Calculated properties

When Ir(100) with an adlayer of B atoms (slab area 1.19 × 10⁻¹⁴ cm² per cell) is calculated with RPBE//rev-vdW-DF2 (remark: the surface itself rearranges), the mean formation energy per adsorbate (15.9 per nm², against BH3(g) and H2(g)) is -1.57 eV, the mean formation energy per adsorbate (20.1 per nm², against BH3(g) and H2(g)) is -1.47 eV and the mean formation energy per adsorbate (23.5 per nm², against BH3(g) and H2(g)) is -1.08 eV.

When a cobalt interstitial adjacent to a substitutional zinc impurity (Co(i)–Zn(Si)) in diamond cubic silicon (lowest formation energy configuration for each q) is calculated with DFT-HSE06 (remark: the spin is unsure; a charge isn't stable at this strain), the transition level above the valence band top at -2% biaxial strain in the (001) plane in the most favourable orientation (+1/0) is -0.046 eV, the transition level above the valence band top at +2% biaxial strain in the (001) plane in the most favourable orientation (+1/0) is -0.106 eV and the transition level above the valence band top at -1% strain under uniaxial stress along [110] in the most favourable orientation (+1/0) is -0.011 eV.